- rhombohedral Sr$_3$Ag$_2$ (space group R$\bar{3}$, rhombohedral), neutral vacant Sr site (Va$_{\mathrm{Sr}}$) (14-fold site), 30-site supercell: r2SCAN mean outward shift of the defect site's first shell of neighbours -0.023 Å, largest shift of a host atom 0.351 Å
- tetragonal InSn$_2$Te$_4$ (space group I$\bar{4}$2d, tetragonal): PET-OMat-S (machine-learned potential) (remark: without LO-TO splitting) highest zone-center phonon frequency 160 cm⁻¹
- tetragonal FeCo$_5$ (space group P4/mmm, tetragonal), (110) surface, d$_{slab}$ = 10.4 Å: r2SCAN mean distance to the nearest neighbour 2.451 Å, distance between the film's outermost nuclei 8.803 Å, shortest distance between two atoms 2.437 Å
- tetragonal Ta$_2$NbW$_5$ (space group I4/mmm, tetragonal): HSE06 density of states within about 0.2 eV of the Fermi level 0.394 states/eV per atom